Compound & Symmetry & Case & Functional & Remark & Result \\
\hline
monoclinic HfO2 & P21/c & Hg on Hf's site, charge -1, spin 1/2, about C1 symmetry, nucleus: O with 2 Hf at 2.06 to 2.08 Å and 1 Hg at 2.21 Å, with the most spin & r2SCAN on HSE06 geometries & - & quadrupole coupling eQVzz/h of ¹⁷O -6.64 MHz; net spin on the atom (in its Voronoi cell) 0.311 electrons \\
α-Al$_{2}$O$_{3}$ & - & Ca$_{Al}$ center, charge 0, spin 1/2, about C1 symmetry, nucleus: O with 3 Al at 1.86 to 1.96 Å, 1 O at 2.12 Å and 1 Ca at 2.15 Å, with the most spin & r2SCAN on HSE06 geometries & - & quadrupole coupling eQVzz/h of ¹⁷O -6.27 MHz; net spin on the atom (in its Voronoi cell) 0.427 electrons \\
monoclinic Ga$_{2}$O$_{3}$ & - & Ti$_{Ga}$–Zn$_{Ga}$, charge +1, spin 1/2, on the Ga site with 4 O at a mean 1.84 Å and the Ga site with 6 O at a mean 2.00 Å, about C1 symmetry, nucleus: O with 2 Ga at 1.91 to 2.04 Å and 1 Zn at 1.99 Å, with the most spin & r2SCAN on HSE06 geometries & - & quadrupole coupling eQVzz/h of ¹⁷O -7.58 MHz; net spin on the atom (in its Voronoi cell) 0.626 electrons \\
ordered Hf$_{0.5}$Zr$_{0.5}$O$_{2}$ & Pc, #7 & N$_{O}$–Si$_{Hf}$, polar orthorhombic phase, Hf and Zr in alternate (001) planes, charge 0, spin 1/2, on the O site with 2 Hf and 1 Zr at a mean 2.11 Å, about C1 symmetry, nucleus: O with 2 Zr at 2.01 to 2.15 Å and 1 Hf at 2.17 Å, 2.91 Å from the atom with the most spin & r2SCAN on HSE06 geometries & this charge is never the stable one; the sign means little, as η is near 1 & quadrupole coupling eQVzz/h of ¹⁷O 1.57 MHz \\
HfSiO4 & I41/amd & B on Si's site next to interstitial H, charge +1, spin 1/2, about C1 symmetry, nucleus: O with 1 B at 1.41 Å and 2 Hf at 2.17 to 2.28 Å, 2.44 Å from the atom with the most spin & r2SCAN on HSE06 geometries & - & quadrupole coupling eQVzz/h of ¹⁷O -3.69 MHz; net spin on the atom (in its Voronoi cell) 0.106 electrons \\
cubic Y$_{2}$O$_{3}$ & Ia-3, #206 & Si$_{Y}$–V$_{O}$, charge +2, spin 1/2, on the Y site with 6 O at a mean 2.28 Å, about C1 symmetry, nucleus: O with 4 Y at 2.19 to 2.34 Å, 2.19 Å from the atom with the most spin & DD-PBE0 on HSE06 geometries & the sign means little, as η is near 1 & quadrupole coupling eQVzz/h of ¹⁷O -0.78 MHz \\
B1 MgO & - & Sc$_{Mg}$–Sc$_{Mg}$, charge 0, spin 1, about D2h symmetry, nucleus: O with 6 Mg at 2.08 to 2.11 Å, 4.7 Å from the atom with the most spin, mean of 2 alike & r2SCAN on HSE06 geometries & - & quadrupole coupling eQVzz/h of ¹⁷O 0.58 MHz; net spin on the atom (in its Voronoi cell) 0.001 electrons \\
α-quartz SiO$_{2}$ & - & Hf$_{Si}$–P$_{Si}$, charge 0, spin 1/2, about C1 symmetry, nucleus: O with 1 Si at 1.63 Å, 1 P at 1.73 Å and 1 Hf at 2.82 Å, 1.73 Å from the atom with the most spin & r2SCAN on HSE06 geometries & this charge is never the stable one & quadrupole coupling eQVzz/h of ¹⁷O -5.80 MHz; net spin on the atom (in its Voronoi cell) 0.173 electrons \\
tetragonal rutile SnO$_{2}$ & - & Rh$_{Sn}$ center, charge +1, spin 1, about D2h symmetry, nucleus: O with 1 Rh at 1.96 Å and 2 Sn at 2.10 to 2.13 Å, 1.96 Å from the atom with the most spin, mean of 4 alike & HSE & the sign means little, as η is near 1 & quadrupole coupling eQVzz/h of ¹⁷O 5.38 MHz; field-gradient asymmetry η 0.91 \\
bixbyite In$_{2}$O$_{3}$ & Ia-3, #206 & Rh$_{In}$ center, charge +1, spin 1/2, on the In site with 6 O at a mean 2.18 Å, about Ci symmetry, nucleus: O with 4 In at 2.11 to 2.24 Å, 4.06 Å from the atom with the most spin, mean of 2 alike & r2SCAN on HSE06 geometries & - & quadrupole coupling eQVzz/h of ¹⁷O -1.61 MHz; net spin on the atom (in its Voronoi cell) 0.018 electrons \\
monoclinic ZrO2 & P21/c & C on O's site next to Nb on Zr's site, charge -2, spin 1/2, on the O site with 4 Zr at a mean 2.21 Å, about C1 symmetry, nucleus: O with 3 Zr at 2.14 to 2.25 Å and 1 Nb at 2.20 Å, 2.2 Å from the atom with the most spin & r2SCAN on HSE06 geometries & - & quadrupole coupling eQVzz/h of ¹⁷O -1.11 MHz; net spin on the atom (in its Voronoi cell) 0.035 electrons \\
anatase (TiO$_{2}$) & - & Co$_{Ti}$ center, charge +1, spin 1, about Cs symmetry, nucleus: O with 1 Co at 1.77 Å and 2 Ti at 2.01 Å, 1.77 Å from the atom with the most spin & r2SCAN on HSE06 geometries & a lower, rearranged state exists & quadrupole coupling eQVzz/h of ¹⁷O -4.46 MHz; net spin on the atom (in its Voronoi cell) 0.166 electrons \\
ZrSiO4 & I41/amd & La on Zr's site next to Y on Zr's site, charge 0, spin 1, about C1 symmetry, nucleus: O with 1 Si at 1.60 Å, 1 Y at 2.29 Å and 1 La at 2.40 Å, 5.61 Å from the atom with the most spin & r2SCAN on HSE06 geometries & the defect's images may have set the spin's place & quadrupole coupling eQVzz/h of ¹⁷O -4.85 MHz; net spin on the atom (in its Voronoi cell) 0.303 electrons \\
hexagonal La2O3 & P-3m1 & Ge on La's site next to interstitial O, charge 0, spin 1/2, about C1 symmetry, nucleus: O with 1 O at 2.19 Å and 5 La at 2.49 to 2.88 Å, with the most spin & r2SCAN on HSE06 geometries & this charge is never the stable one & quadrupole coupling eQVzz/h of ¹⁷O -8.47 MHz; net spin on the atom (in its Voronoi cell) 0.534 electrons \\
tetragonal SrTiO$_{3}$ & I4/mcm, #140 & Tc$_{Ti}$ center, charge +2, spin 1/2, about C1 symmetry, nucleus: O with 1 Tc at 1.88 Å, 1 Ti at 2.10 Å and 2 Sr at 2.75 to 2.76 Å, 1.88 Å from the atom with the most spin & r2SCAN on HSE06 geometries & some of the distortion may be the host's own; the sign means little, as η is near 1 & quadrupole coupling eQVzz/h of ¹⁷O -2.52 MHz \\